[r2SCAN+rVV10] C12H11BrN2O2 (#2): density-of-states mass of conduction electrons = 3.2 m_0, effective density of states in the conduction band at 300 K = 1.4e+20 cm^-3, gap to the next-higher conduction band = 0.23 eV, hole effective mass mh* = 4.9 m_0, density of states effective mass of holes = 7.6 m_0, effective density of states at the valence band edge at 300 K = 5.2e+20 cm^-3
[r2SCAN+rVV10] SiCl2 (#62): density-of-states mass of conduction electrons = 1.1 m_0, effective density of states in the conduction band at 300 K = 2.9e+19 cm^-3, gap to the next-higher conduction band = 0.00 eV, hole effective mass mh* = 0.66 m_0, density of states effective mass of holes = 2.9 m_0, effective density of states at the valence band edge at 300 K = 1.3e+20 cm^-3
[r2SCAN+U] VTl2F5 (#15): density-of-states mass of conduction electrons = 18 m_0, effective density of states in the conduction band at 300 K = 1.8e+21 cm^-3, energy of the next same-spin conduction band above the lowest conduction band = 0.70 eV, hole effective mass mh* = 22 m_0, density of states effective mass of holes = 16 m_0, effective density of states at the valence band edge at 300 K = 1.6e+21 cm^-3
[r2SCAN] InTlNa2S4 (#10): density-of-states mass of conduction electrons = 0.41 m_0, effective density of states in the conduction band at 300 K = 6.7e+18 cm^-3, gap to the next-higher conduction band = 1.16 eV, hole effective mass mh* = 1.4 m_0, density of states effective mass of holes = 6.5 m_0, effective density of states at the valence band edge at 300 K = 4.2e+20 cm^-3
[r2SCAN] ScSr2LiB4O10 (#14): density-of-states mass of conduction electrons = 8.0 m_0, effective density of states in the conduction band at 300 K = 5.7e+20 cm^-3, gap to the next-higher conduction band = 0.00 eV, hole effective mass mh* = 11 m_0, density of states effective mass of holes = 12 m_0, effective density of states at the valence band edge at 300 K = 1e+21 cm^-3
[r2SCAN] TlSbF4 (#14): density-of-states mass of conduction electrons = 2.4 m_0, effective density of states in the conduction band at 300 K = 9.6e+19 cm^-3, gap to the next-higher conduction band = 0.00 eV, hole effective mass mh* = 2.9 m_0, density of states effective mass of holes = 2.9 m_0, effective density of states at the valence band edge at 300 K = 1.3e+20 cm^-3
[r2SCAN] Ba2AlH7 (C2/c): density-of-states mass of conduction electrons = 2.6 m_0, effective density of states in the conduction band at 300 K = 1.1e+20 cm^-3, gap to the next-higher conduction band = 0.17 eV, hole effective mass mh* = 1.8 m_0, density of states effective mass of holes = 3.0 m_0, effective density of states at the valence band edge at 300 K = 1.3e+20 cm^-3
[r2SCAN+rVV10] PbKRbS2 (#12): density-of-states mass of conduction electrons = 1.2 m_0, effective density of states in the conduction band at 300 K = 3.4e+19 cm^-3, gap to the next-higher conduction band = 1.53 eV, hole effective mass mh* = 1.8 m_0, density of states effective mass of holes = 4.5 m_0, effective density of states at the valence band edge at 300 K = 2.4e+20 cm^-3
[r2SCAN+U] NbUBaO6 (#163): density-of-states mass of conduction electrons = 9.0 m_0, effective density of states in the conduction band at 300 K = 6.8e+20 cm^-3, energy of the next same-spin conduction band above the lowest conduction band = 0.00 eV, separation between the spin-up and spin-down conduction band minima = 0.26 eV, density of states effective mass of holes = 25 m_0, effective density of states at the valence band edge at 300 K = 3.1e+21 cm^-3
[r2SCAN+U] BaSr7Mn3Ti5O24 (Cm): density-of-states mass of conduction electrons = 0.90 m_0, effective density of states in the conduction band at 300 K = 2.2e+19 cm^-3, energy of the next same-spin conduction band above the lowest conduction band = 0.05 eV, hole effective mass mh* = 1.9 m_0, density of states effective mass of holes = 4.2 m_0, effective density of states at the valence band edge at 300 K = 2.2e+20 cm^-3
[r2SCAN+rVV10] PuPmRb2Te4 (#10): density-of-states mass of conduction electrons = 9.9 m_0, effective density of states in the conduction band at 300 K = 7.8e+20 cm^-3, energy of the next same-spin conduction band above the lowest conduction band = 0.02 eV, hole effective mass mh* = 0.64 m_0, density of states effective mass of holes = 0.80 m_0, effective density of states at the valence band edge at 300 K = 1.8e+19 cm^-3
[r2SCAN] ZnRaPH (#156): density-of-states mass of conduction electrons = 0.36 m_0, effective density of states in the conduction band at 300 K = 5.5e+18 cm^-3, gap to the next-higher conduction band = 2.27 eV, hole effective mass mh* = 0.84 m_0, density of states effective mass of holes = 1.9 m_0, effective density of states at the valence band edge at 300 K = 6.6e+19 cm^-3
[r2SCAN+U] UCs2I4Cl2 (#12): density-of-states mass of conduction electrons = 9.1 m_0, effective density of states in the conduction band at 300 K = 6.9e+20 cm^-3, energy of the next same-spin conduction band above the lowest conduction band = 0.00 eV, separation between the spin-up and spin-down conduction band minima = 0.96 eV, hole effective mass mh* = 2.0 m_0, density of states effective mass of holes = 1.2 m_0
[r2SCAN] AuAc4NaO8 (#65): density-of-states mass of conduction electrons = 2.3 m_0, effective density of states in the conduction band at 300 K = 9e+19 cm^-3, gap to the next-higher conduction band = 2.69 eV, hole effective mass mh* = 6.4 m_0, density of states effective mass of holes = 10 m_0, effective density of states at the valence band edge at 300 K = 8.1e+20 cm^-3
[r2SCAN+rVV10] ZnRbPS4 (#11): density-of-states mass of conduction electrons = 2.2 m_0, effective density of states in the conduction band at 300 K = 8.1e+19 cm^-3, gap to the next-higher conduction band = 0.41 eV, hole effective mass mh* = 1.5 m_0, density of states effective mass of holes = 1.8 m_0, effective density of states at the valence band edge at 300 K = 6.1e+19 cm^-3
[r2SCAN] Ca4YO10B3 (#8): density-of-states mass of conduction electrons = 0.71 m_0, effective density of states in the conduction band at 300 K = 1.5e+19 cm^-3, gap to the next-higher conduction band = 0.67 eV, hole effective mass mh* = 3.8 m_0, density of states effective mass of holes = 4.5 m_0, effective density of states at the valence band edge at 300 K = 2.4e+20 cm^-3